compound	symmetry	expt.	theory	result
BeMgGe2N4	Ama2	-	HSE	density 4.663 g/cm³; mean distance to the nearest neighbour 1.856 Å; lattice constant a 6.219 Å; lattice constant b 6.246 Å; lattice constant c 8.604 Å; mean distance from Mg to its 4 nearest neighbours 2.026 Å
PbBi2Te2Se2	P2/m	-	r2SCAN+rVV10	density 7.669 g/cm³; mean distance to the nearest neighbour 3.003 Å; lattice constant a 7.445 Å; lattice constant b 4.327 Å; lattice constant c 14.24 Å; β of the conventional cell 101.4 °
LaLuCu2O5	Cm	-	r²SCAN	density 7.458 g/cm³; mean distance to the nearest neighbour 1.995 Å; lattice constant a 12.69 Å; lattice constant b 3.950 Å; lattice constant c 4.993 Å; β of the conventional cell 112.1 °
Mn3Fe6SiGe2	Immm	-	GGA-PBEsol	density 8.566 g/cm³; mean distance to the nearest neighbour 2.394 Å; lattice constant a 3.944 Å; lattice constant b 5.592 Å; lattice constant c 11.83 Å; mean distance from Si to its 8 nearest neighbours 2.383 Å
chalcopyrite ZnGeSb2	I-42d	-	GGA-PBEsol	density 5.628 g/cm³; mean distance to the nearest neighbour 2.624 Å; lattice constant a 6.094 Å; lattice constant c 12.12 Å; mean distance from Sb to its 4 nearest neighbours 2.634 Å
Ca4PdAu3Al4Ge4	R3m	-	r²SCAN	density 6.106 g/cm³; mean distance to the nearest neighbour 2.696 Å; lattice constant a 8.590 Å; lattice constant c 16.04 Å; mean distance from Pd to its 6 nearest neighbours 2.582 Å; mean distance from Au to its 6 nearest neighbours 2.683 Å
Ta2W4Ga5B3	C2	-	r²SCAN	density 12.63 g/cm³; mean distance to the nearest neighbour 2.184 Å; lattice constant a 5.219 Å; lattice constant c 4.815 Å; β of the conventional cell 90.83 °; mean distance from B to its 2 nearest neighbours 2.015 Å
Li2TiTeO6	R3	-	HSE	density 4.427 g/cm³; mean distance to the nearest neighbour 1.931 Å; lattice constant a 5.095 Å; lattice constant c 14.28 Å; mean distance from Li to its 6 nearest neighbours 2.217 Å
MgBeSi2P4	I-4	-	r²SCAN	density 2.366 g/cm³; mean distance to the nearest neighbour 2.268 Å; lattice constant a 5.365 Å; lattice constant c 10.41 Å; mean distance from P to its 4 nearest neighbours 2.304 Å
U2Ir2Tl	P4/mbm	-	GGA-PBEsol	density 17.48 g/cm³; mean distance to the nearest neighbour 2.816 Å; lattice constant a 7.706 Å; lattice constant c 3.407 Å; mean distance from Tl to its 14 nearest neighbours 3.254 Å
Cu2ZnSiSe4	P1	Cu2ZnSiSe4 (orthorhombic, Pmn21): density 5.25 g/cm³ (calculated from lattice parameters)	HSE	density 5.172 g/cm³; mean distance to the nearest neighbour 2.342 Å; lattice constant a 6.795 Å; lattice constant b 6.801 Å; lattice constant c 7.889 Å; mean distance from Se to its 4 nearest neighbours 2.412 Å
Sn2BiSbSe6	R3	-	r2SCAN+D3(BJ)	density 5.998 g/cm³; mean distance to the nearest neighbour 2.631 Å; lattice constant a 6.984 Å; lattice constant c 20.49 Å; mean distance from Bi to its 6 nearest neighbours 2.986 Å; mean distance from Sb to its 6 nearest neighbours 2.927 Å